Simulation summary

Mg-doped SiGe (F-43m, 6.25% of Si sites substituted, 1.5×10²¹ cm⁻³) (long-range-ordered alloy, regularly spaced neutral dopants, constrained to the pristine r2SCAN cell, no SO coupling) was studied in TASK on r²SCAN geometries (remark: not checked against measurements), where its shift on doping of the lowest level into which the valence band edge splits equals -0.838 eV, its spectral weight of the lowest level into which the valence band edge splits equals 20 %, its shift on doping of the second-lowest level into which the valence band edge splits equals 0.425 eV and its spectral weight of the second-lowest level into which the valence band edge splits equals 77 %.